DFT results

At the HISS level, an O vacancy near the interface between monoclinic ZrO₂(001) and amorphous SiO₂, ZrO₂ on top (depth 1.8 Å into m-ZrO₂ measured from interface 2, 3 Zr neighbours) (remark: one site in one model; the same calculation in HSE06 missed its lab check) shows a height of the +1/0 charge-state transition level above the valence band maximum of monoclinic ZrO₂ of 4.81 eV and a height of the 0/-1 charge-state transition level above the valence band maximum of monoclinic ZrO₂ of 6.02 eV.